{"formula": "MIM structure with a monoclinic ZrO2(010) dielectric, TiN(001) electrodes and 5.5 × 10¹⁴ cm⁻² of excess O", "case": "O atom (bonded to 3 Zr at 2.09 to 2.11 Å; 2.8 Å from the defect's centre; 4.7 Å into the monoclinic ZrO2(010) from the electrode's outer plane) at interstitial O (4.3 Å into the monoclinic ZrO2(010) from the electrode's outer plane) in a stack", "xc": "LAK ΔSCF on r2SCAN geometries", "remark": "atoms' shifts narrowly missed their lab check; one small model of the interface; includes a wider rearrangement of the stack; the oxide's binding energies are probably too high", "core-level O 1s binding energy (from the Fermi level, calibrated to one measured line) [eV]": 530.22}
{"formula": "GaF3(01-12), fivefold site", "case": "reaction Ga(C2H5)* + F* + C2H6(g) → Ga(C2H5)2* + HF(g) at a top Ga atom (originally bonded to 5 F), 2.01 nm² surface cell", "xc": "r2SCAN+rVV10", "remark": "not checked against measurements; a state may be metastable", "reaction energy of the ligand's uptake [eV]": 2.31}